Calculated properties

Calculations on Ca4NiO5 (R-3m, rhombohedral) with r²SCAN yield a density of 3.94 g/cm³, a ΔE vs. competing phases of 40 meV/atom and a crystal binding energy relative to isolated atoms of 5.49 eV per atom.
With r²SCAN, we obtain for NaB2F7 (Pc, monoclinic) a V/N of 13.9 Å³/atom.
With r²SCAN+U fit to orders, Monte Carlo, we obtain for Ba2MnScO5 (Pmc21) (transition: Néel) a Néel temperature T_N from a fit to the energies of magnetic orderings of 98 K.
With LDA against the same mixture, we obtain for YPtIn (P-62m, hexagonal) (compare: mixture) a ΔE_LDA vs. competing-phase mixture of -77 meV/atom.
Calculations on KMgBr3 (Pnma) with r²SCAN yield a formation enthalpy of -1.81 eV per atom.
With r²SCAN, we obtain for Lu5IrBi2 (I4/mcm, tetragonal) a largest local moment of 0.23 μ_B, a saturation magnetic polarisation J_s of 0.00 T, an absolute DOS spin polarization at E_F of 0.0 % and an E(lowest non-FM order) − E(FM) of -42 meV per magnetic atom.
Calculations on antiperovskite Mn3SnN with r²SCAN yield a magnetic moment of 0.00 μB/atom. When it is measured, the saturation moment per atom is 0.396 μB (perovskite, ferromagnetic, per Mn atom).
Calculations on lithium monoboride (Fd-3m, cubic) with HSE yield a calculated E_g (direct) of 2.01 eV.
With GGA-PBEsol, we obtain for NaAlO2 (P41212) a magnetic moment of 0.00 μB/atom.
Calculations on CsTiTaO5 (C2/m, monoclinic) with r²SCAN yield a shear modulus of elasticity of 39.6 GPa and a Young's modulus (Y) of 102 GPa.
Calculations on RbHSO4·H2O (P1, triclinic) with HSE yield a calculated energy gap of 7.03 eV.
With LDA, we obtain for LaNi2Ga2 (I4/mmm, tetragonal) a V/N of 16.6 Å³/atom.